Simulation summary

When a C atom (bonded to 3 H and N; one of 2 alike) of intact adsorbed SiMe3(NMe2) on bare GaN(10-10) (coverage 1.01 per nm²) is calculated with HSE06 ΔSCF on r2SCAN+rVV10 geometries (remark: its lab check passed, but had no case like this; at best metastable, as a reacted form is lower), the C 1s BE (vs. E_vac of the adsorbate-free surface, one-point calibration to experiment) is 290.98 eV.

We ran r2SCAN+rVV10//rev-vdW-DF2 on the elementary step AlH(CH3)* → AlH* + CH3* over Al/Cu-terminated CuAl2(101) (θ phase) (remark: the same calculation in rev-vdW-DF2 missed its lab check) and found that its energy barrier for the surface reaction from the adsorbed initial state is 0.63 eV.

We ran transition-state theory on RPBE//r2SCAN+rVV10 on the etch step (*N)3SiF + H(g) → (*N)2SiHF + *N• (H• breaking the Si-N back bond, from the Si side) on amorphous Si3N4 terminated with 4.3 F atoms and 4.3 NH groups per nm² (at a site with one Si that starts bonded to F at 1.58, N at 1.73, N at 1.77 and N at 1.80 Å, whose 1.80 Å bond breaks, 1.16 nm² cell) (remark: r2SCAN+rVV10 missed its lab check on barriers; a lower path may exist; its edge-sharing tetrahedra may be unusually reactive; one patch of a glass that a learned potential made; one site of one small amorphous model; semilocal DFT tends to lower or remove radicals' barriers; the surface is metastable, as it has a lower form) and found that its log₁₀ of the barrier-crossing rate (s⁻¹ per free site) from the gas phase at 25 °C and 1 Torr is -2.8, its log₁₀ of the barrier-crossing rate (s⁻¹ per free site) from the gas phase at 250 °C and 1 Torr is 0.5 and its log₁₀ of the barrier-crossing rate (s⁻¹ per free site) from the gas phase at 600 °C and 1 Torr is 2.2.

When a complex of a substitutional Zr impurity at the Si site and interstitial Cu (Zr(Si)–Cu(i)) in alpha-quartz SiO2 (P3_221, No. 154) (charge +2, spin 1/2, about C1 symmetry, nucleus: O with 1 Si at 1.66 Å, 1 Cu at 1.88 Å and 1 Zr at 2.06 Å, 1.88 Å from the atom with the most spin) is calculated with r2SCAN on HSE06 geometries (remark: in a test radical the isotropic part was over 25% off the all-electron value), the isotropic hyperfine interaction with the oxygen-17 nucleus is -33.1 MHz and the ¹⁷O dipolar hyperfine coupling T (A∥ = a_iso + 2T) is -15.7 MHz.